Computed values

RbSnAlF6 [P1, triclinic] was studied in WC, where its calculated smallest direct gap equals 4.870 eV.

CrCuSi2Te6 [R3, rhombohedral] was studied in r2SCAN+D3(BJ), where its density of states within about 0.4 eV of the Fermi level equals 0.453 states/eV per atom, its spin polarisation near the Fermi level equals -0.06 %, its highest zone-centre vibration of the computed cell equals 477.4 cm⁻¹, its largest spin moment on one atom equals 3.218 μB and its energy of mixing from CrSiTe3 and CuSiTe3 in the R-3 structure equals 18.51 meV/atom.

Fr2MgH4 [I4/mmm, tetragonal] was studied in HSE06 (remark: doubtful: it includes the strain energy of another functional's geometry), where its formation energy equals -0.20 eV/atom.

Within r2SCAN, MgCdBe4Te6 [P3m1] is found to have a lowest optical phonon at the zone centre (negative if imaginary) of 24.88 cm⁻¹.

W2S3Se [Imm2] (on the lattice of Sn2S3Se) was studied in HSE06 (remark: doubtful: this method may have relaxed the cell to another structure than the given one), where its calculated smallest direct gap equals 0.731 eV.

Within PBEsol, WAs2 [C2/m, monoclinic] (+3% strain along [010], no Poisson relaxation) is found to have a density of states within about 0.2 eV of the Fermi level of 0.413 states/eV per atom, an energy relative to the unstrained cell of 10.96 meV/atom and a uniaxial stress, positive in tension of 6.640 GPa.

Within mBEEF, Ba4Se3Te [I4/mmm, tetragonal] (uniaxial strain ε = +1% along [110]) is found to have a calculated smallest direct gap of 2.570 eV.

Within r2SCAN+SOC, InPS3 [Immm] is found to have a volume of 24.9 Å³/atom.